{"compound": "Si: the Si(001) surface with 1 Cl and 2 H added, structure 4fd27e", "method": "Our DFT code (PBEsol)", "energy from the start [eV]": -1.13}
{"compound": "PbGeO3", "space_group": "R-3", "method": "vdW-DF3-opt2", "magnetic moment [μB/atom]": 0.00}
{"compound": "Si with 2×10¹⁴ cm⁻³ B at +0.45% strain", "method": "effective-mass theory with HSE06 parameters and dopant level", "remark": "the next with an even envelope", "splitting to the next level [meV]": 26.9}
{"compound": "Ruddlesden–Popper Cs2SnI2Cl2", "space_group": "I4/mmm", "system": "(001) facet", "method": "vdW-DF-cx", "ionization potential [eV]": 4.63}
{"compound": "SiO2: α-quartz with 1 O and 3 H added, and 1 Si removed, structure 41a4f3", "method": "r2SCAN", "energy from the start [eV]": -11.59}
{"compound": "As, F and Sb on +3%-strained Ge(111) at one-third monolayer each", "method": "PBEsol", "grafting energy [eV per site]": -0.255}
{"compound": "BaCu2MnO6", "space_group": "R-3", "method": "a learned potential, on a structure that the potential relaxed and DFT didn't", "volume by a learned potential, on a structure that it relaxed and DFT didn't [Å³ per atom]": 13.40, "formation energy by a learned potential, on a structure that it relaxed and DFT didn't [eV per atom]": -1.459, "energy above rivals by a learned potential, on a structure that it relaxed and DFT didn't [meV per atom]": 111}
{"compound": "magnesium-doped CuScO2 with a dopant concentration of 10^17.8 cm⁻³, grown at 450 °C and a hydrogen partial pressure of 10^0 bar with anion and copper shares of 0 and 1 respectively", "method": "VASP (PBEsol with hybrid band edges)", "remark": "hydrogen from H2 or its compound with the anion, whichever gives it the lower chemical potential", "log10 of the holes per cm³": 17.18, "log10 of the compensating charge per cm³": 15.3, "supersaturation [eV]": -0.0746}
{"compound": "V7Fe14Ga3Ge4", "space_group": "Immm", "method": "r2SCAN", "largest atomic moment [μB]": 1.95, "magnetisation [T]": 0.00, "size of the spin polarisation at Fermi level [%]": 0.0}
{"compound": "PbHfF6", "space_group": "Cmme", "method": "r2SCAN", "density [g/cm³]": 7.42, "energy above competing phases [meV/atom]": -14, "cohesive energy [eV/atom]": 5.35}
{"compound": "La8In2N5", "space_group": "Cmmm", "system": "(010) facet", "method": "PBE", "surface energy [J/m2]": 0.39}
{"compound": "Ga2In2As3P (strain: +1.9%)", "method": "VASP (mBJ)", "log10 of the direct electron Auger coefficient Cn [cm⁶/s]": -30.31, "log10 of the direct hole Auger coefficient Cp [cm⁶/s]": -28.75, "height of the lowest X or L valley [eV]": 0.459}
{"compound": "rhombohedral lanthanum gallate", "method": "HSE06", "magnetic moment [μB/atom]": 0.00}
{"compound": "SrCu2O2", "space_group": "I41/amd", "method": "r2SCAN", "volume [Å³/atom]": 14.6}
{"compound": "Zr3BiH5", "space_group": "P4/nmm", "system": "no spin", "method": "r²SCAN+rVV10", "density [g/cm³]": 7.35, "cohesive energy [eV/atom]": 4.15, "states at Fermi level [per eV per atom]": 0.183}
{"compound": "La3IrIn", "space_group": "Pm-3m", "system": "(110) surface", "method": "PBE", "work function [eV]": 2.58}